Calculated properties

AlMnPt2 (I4/mmm, No. 139) by r2SCAN → log moment slope with log volume 0.37, hydrostatic bulk modulus 190 GPa
PtY8Sb3Te4 (R-3m, No. 166) by r2SCAN+rVV10 → log moment slope with log volume 1.68, hydrostatic bulk modulus 63.0 GPa
Zr2Ti2BiSb (I4mm) by r2SCAN → log moment slope with log volume 3.77, hydrostatic bulk modulus 111 GPa
ZnLa6Sb2 (P-62m, No. 189) by r2SCAN+rVV10 → log moment slope with log volume 1.10, hydrostatic bulk modulus 45.3 GPa